{"compound": "GaN(10-10) slab whose top Ga atoms each carry one OH and whose top N atoms each carry one H", "system": "recoil ejection of OH from the surface, T = 0 K, supercell area 0.99 nm², one trajectory following a 5.243 eV outward normal recoil of the whole OH species, with its O atom 0.48 Å deeper than the topmost atom and 1 O–Ga bond to the surface", "method": "r²SCAN molecular dynamics", "peak restoring force F_max on OH [eV/Å]": 3.26, "outward normal displacement Δz of OH at the force maximum [Å]": 0.53, "ejection angle from the surface normal as the OH clears the surface [°]": 23, "lateral KE of the ejected OH as it comes clear [eV]": 0.07, "E_kin (rot. + vib.) of the outgoing OH as it escapes the surface [eV]": 0.01, "kinetic energy of the substrate when the OH group clears the surface [eV]": 0.07}